DFT results

A (001)-oriented surface of tetragonal Ti<sub>6</sub>C<sub>2</sub>O in P4<sub>2</sub>/mnm, No. 136 (18.3 Å slab) was studied in r²SCAN+D3(BJ)-ATM, where its specific surface energy equals 3.56 J/m2.